At the level of a mean-field microkinetic model on rev-vdW-DF2 (worse than guessing on published processes), thermal ALD of TiSi2 on Si/Ti-terminated C54-TiSi2(131) (axes a < b < c) from Ti(N(CH3)2)4, then SiCl4, then H2 (doses: 10 Pa for 2 s then 100 Pa for 10 s then 100 Pa for 10 s, with 5 s purges) (remark: this model missed its lab check; the model has no sink for the precursor's carbon, so any that stays limits growth; saturation is unsure, as dense layers rebuild the surface; no growth of TiSi2, with solid TiN favoured; that may be false, as this functional puts deposition too far uphill) shows a net Si growth per cycle at 100 °C of 0.00 atoms/nm², a net Ti growth per cycle at 100 °C of 0.00 atoms/nm², a net Si growth per cycle at 200 °C of 0.017 atoms/nm², a net Ti growth per cycle at 200 °C of 0.00 atoms/nm², a net Si growth per cycle at 300 °C of 0.00 atoms/nm² and a net Ti growth per cycle at 300 °C of 0.00 atoms/nm².